Computed values

DFT (r2SCAN) predicts that hexagonal Mg3RhCu2In3(10-10) surface (P-62m, no. 189) (19.7 Å thin film) has an electronic density of states near the Fermi level (within about 0.2 eV) of 0.347 states/eV per atom.
r2SCAN+SOC gives tetragonal LaScRhSi2(1 0 0) surface (I-4m2, no. 119) (4.2 Å thin film) (remark: doubtful) an electronic density of states near the Fermi level (within about 0.2 eV) of 0.673 states/eV per atom.
DFT (r2SCAN) predicts that rhombohedral Sc2InSe(11-20) surface (R-3m, no. 166) (5.4 Å thin film) has an electronic density of states near the Fermi level (within about 0.2 eV) of 0.733 states/eV per atom.
DFT (r2SCAN) gives monoclinic Sc2Pd3Au4 (C2/m, no. 12) an electronic density of states near the Fermi level (within about 0.2 eV) of 0.479 states/eV per atom.
MVS gives the (10-11) surface of Hf2C (R-3m) (11.1 Å film) an electronic density of states near the Fermi level (within about 0.2 eV) of 0.579 states/eV per atom.
DFT (PBEsol) predicts that monoclinic HfNb2MoC4(0 1 0) surface (C2/m, no. 12) (7.9 Å thin film) has an electronic density of states near the Fermi level (within about 0.2 eV) of 0.528 states/eV per atom.
HISS gives a thin film exposing the (100) face of Sc2PdSi2 (thickness t ≈ 13 Å (ordered-cell indices), Mg substitution at the outermost Sc sites) an electronic density of states near the Fermi level (within about 0.2 eV) of 0.385 states/eV per atom.
optB88-vdW gives rhombohedral CoPt3(11-20) surface (R-3m, no. 166) (5.4 Å thin film) an electronic density of states near the Fermi level (within about 0.2 eV) of 1.450 states/eV per atom, a spin polarization near EF of -20.85 % and a largest local magnetic moment (spin contribution) of 2.091 μB.
DFT (PBEsol) predicts that monoclinic YIrO4(0 0 1) surface (P21/c, no. 14) (10.8 Å thin film) has an electronic density of states near the Fermi level (within about 0.2 eV) of 0.574 states/eV per atom.
hybrid DFT (HSE06) gives hexagonal tantalum arsenide(10-10) surface (P63/mmc, no. 194) (11.6 Å thin film) an electronic density of states near the Fermi level (within about 0.2 eV) of 0.425 states/eV per atom.
OFR2 predicts that tetragonal LaPd4In2(1 0 1) surface (I4/mmm, no. 139) (13.1 Å thin film) has an electronic density of states near the Fermi level (within about 0.2 eV) of 0.485 states/eV per atom.
DFT-LDA gives tetragonal Ti2Sn(0 0 1) surface (I4/mmm, no. 139) (13.5 Å thin film) an electronic density of states near the Fermi level (within about 0.2 eV) of 1.863 states/eV per atom.